Ga2O3 in P3121 by PW91 -> calculated band gap 1.81 eV [expt.: Ga2O3 (β, monoclinic): band gap 4.8 eV (approximate)]
B2AlP2Sb in P3m1 by DFT-PBEsol -> calculated band gap 0.47 eV
Nb2O5 in I4/mmm by PBE0@PBE -> calculated band gap 3.57 eV [expt.: Nb2O5 (phase not stated): band gap 3.4 eV (approximate)]
Mo2SSe3 in P3m1 by vdW-DF-cx -> calculated band gap 0.75 eV
BaNi2P2O8 in R-3 by DFT (r2SCAN) -> calculated band gap 3.14 eV
BaMo2As2 in I4/mmm, on the lattice of BaCr2As2 by DFT-PBE -> calculated band gap 0.00 eV
NaO in P42/mmc by HSEsol -> calculated band gap 0.00 eV
Hf3ZrS8 in C2/m, +1.6% uniaxial strain along [001] by r2SCAN+rVV10 -> calculated band gap 1.05 eV